PBE run on LaYO3 (P3m1) finished: calculated widest gap in the density of states around E_F = 3.458 eV, calculated electronic gap between occupied and empty levels = 3.458 eV
rev-vdW-DF2 run on ordered MoS1.5Se0.5 (P21/m), two-dimensional (2D) nanosheet, 1 layer thick (remark: doubtful) finished: ionization energy = 6.17 eV